Simulation summary

cubic Ni<sub>27</sub>Si<sub>26</sub>Ti(211) slab in Pm-3m, non-spin-polarized; DFT (r2SCAN) (remark: perhaps lowered by a distortion); surface energy σ: 0.7 J m-2